Within r2SCAN, LiPtTeO6 (P-31c) is found to have a Fermi-level DOS including spin-orbit effects of 0.54 per eV per atom.
Within r2SCAN, Ga₄YLi (P6̄m2, hexagonal) is found to have an average Bader charge of Li of 0.87 e, an average Bader charge of Y of 1.56 e and an average Bader charge of Ga of -0.61 e.
Within r2SCAN, Ga₉Co₁₃ (C2/m, monoclinic) is found to have a DOS at EF of 0.58 per eV per atom.
LiAsO₂ (P2₁/c, monoclinic) was studied in r²SCAN+rVV10 shifted to the HSE06 gap, where its real part of the refractive index for E ∥ b at 589 nm equals 1.82, its refractive index at 589 nm for light polarized nearly perpendicular to the ab plane equals 1.89 and its refractive index n at 7° from [100] (λ = 589 nm) equals 1.91.
Within r²SCAN+U, Rh₃FeZn₂O₈ (R3̄m, rhombohedral) is found to have a shear modulus μ of 60.1 GPa, a Young's modulus of elasticity of 163 GPa, a Poisson's ratio of 0.36, a theoretical density of 6.77 g/cm^3, a bulk modulus −V(∂P/∂V) of 195 GPa and a universal elastic anisotropy index of 0.13.
C₂₂H₁₈Br₂N₂O₈ (C2/m, monoclinic) was studied in r²SCAN+rVV10, where its average Bader charge of C equals 0.32 e, its average Bader charge of H equals 0.30 e, its average Bader charge of O equals -1.26 e, its average Bader charge of N equals -1.20 e and its average Bader charge of Br equals -0.08 e.
Within r2SCAN, IrCo (Pmma, orthorhombic) is found to have a maximum spin moment within an atomic sphere of 2.00 μB.
Within r2SCAN, PdCaBa₂O₆ (Fm3̄m, cubic) is found to have a site-averaged Pd spin moment (incl. induced contributions) of 2 μB.
Zr₂GaTe₄ (P2/m, monoclinic) was studied in r²SCAN+rVV10, where its DOS at EF equals 0.40 per eV per atom.
Within r²SCAN+U shifted to the HSE06 gap, NiCa₄O₆ (R3̄c, rhombohedral) is found to have a static refractive index n(0) of 2.19, an ε∞ of 4.82, an index of refraction n for 589 nm light of 2.36, a Δn(λ → ∞) of 0.026, a Δn at 589 nm of 0.039 and a νd of 7.4.
BaCe2FeS5 (I4/mcm) was studied in r2SCAN, where its ⟨V_Bader⟩(Ba) equals 26.2 Å^3, its ⟨V_Bader⟩(Ce) equals 19.6 Å^3, its ⟨V_Bader⟩(Fe) equals 12.5 Å^3 and its ⟨V_Bader⟩(S) equals 27.0 Å^3.
Pd₃Sr₂ (Cmce, orthorhombic) was studied in r2SCAN, where its real part of the dielectric function at 633 nm equals 1.7 and its absorptive part ε2 of the complex permittivity for 633 nm light equals 12.
Within r2SCAN, FrAgF5 (Immm) is found to have a convex hull distance ΔE_hull of 1 meV per atom, a theoretical density of 5.44 g/cm^3 and a formation energy E_f calculated with spin–orbit coupling (SOC) of -1.679 eV per atom.
ZnH₂F₁₄As₂ (P1̄, triclinic) was studied in r²SCAN+rVV10, where its convex hull distance ΔE_hull equals 6 meV per atom, its atomization energy per atom equals 3.53 eV per atom and its theoretical density equals 3.62 g/cm^3.
Within r2SCAN, Pt₂Rh₂Mo (C2/m, monoclinic) is found to have a smallest rhodium–rhodium separation d_min of 2.67 Å, a shortest Rh–Pt distance of 2.70 Å and a shortest Mo–Rh distance of 2.72 Å.
Within r2SCAN, CuNi3Se6 (R3) is found to have an average volume per atom of 17.7 Å³/atom.
Within r2SCAN, LaMgCu2Si2 (P-3m1) is found to have a per-atom electron population of the occupied La(5d) states of 2.4, an occupied La 5d band centre relative to EF of -2.26 eV, a per-atom electron population of the occupied La(4f) states of 0.2, an occupied La 4f band centre relative to EF of -1.62 eV, a per-atom electron population of the occupied Cu(3d) states of 9.7 and an occupied Cu 3d band centre relative to EF of -3.53 eV.
Within r2SCAN, ZrRh6Si4 (P-6m2) is found to have a volume-normalised absorption cross-section of a small spherical particle in water over 400–700 nm of 13 μm²/μm³ and a volume-normalised absorption cross-section of a small spherical particle in water over 700–1350 nm of 4.6 μm²/μm³.
Ag₂Ba₃S₄ (C2/m, monoclinic) was studied in r²SCAN+rVV10, where its electron density-of-states effective mass equals 0.38 m_e, its effective density of states in the conduction band at 300 K equals 5.8e+18 cm^-3, its energy separation to the next conduction band equals 0.54 eV, its effective mass of a hole (m*h) equals 1.3 m_e, its density-of-states mass md* for holes equals 2.5 m_e and its VB effective density of states at 300 K equals 9.8e+19 cm^-3.
BaNi2In5 (Immm) was studied in r2SCAN, where its product of resistivity and electron mean free path along the least favourable axis equals 27.4 ×10⁻¹⁶ Ω m².
PtGdP (P6̄m2, hexagonal) was studied in r2SCAN, where its mean imaginary part of the interband dielectric function from 800 to 2500 nm equals 14.
AuAgCaSi₂ (I4̄m2, tetragonal) was studied in r2SCAN (remark: metallic, and in good metals electrons carry most of the heat), where its ratio of bulk to shear moduli (K/G) equals 2.13, its speed of sound (longitudinal) equals 4.69 km s⁻¹, its shear sound velocity equals 2.52 km s⁻¹, its average acoustic velocity equals 2.81 km s⁻¹, its ΘD equals 315 K and its glass limit of κ_lat equals 0.76 W m⁻¹ K⁻¹.
Within r2SCAN, CaAg2P4O12 (P4/nbm) is found to have a bulk modulus of 83 GPa.
Within r2SCAN, CoMoTiHf (P4mm, tetragonal) is found to have a net magnetic moment μ of 0.00 Bohr magnetons per atom.